Computed values

Task: estimate the r2SCAN result for Li2SrBr4 [C2/m].
Answer: shear modulus of elasticity 6 GPa and Young modulus 16 GPa

Q: What does r2SCAN give for LuV31C31H [Cm]?
A: The net magnetization is 0.00 μB/atom.

Q: What does r2SCAN give for rhombohedral N₃TiW₂ [R32]?
A: The crystallographic density D_x is 12.81 g/cc, the energy above the convex hull of competing phases is 56 meV per atom, the cohesive energy per atom is 6.74 eV/atom and the density of states at the Fermi energy is 0.37 per eV per atom.

Q: What does PBEsol give for a (101̄1)-oriented rhombohedral Ni₃TiZn₄ surface [R3̄m] (non-spin-polarized)?
A: The surface energy γ is 1.38 J/m2.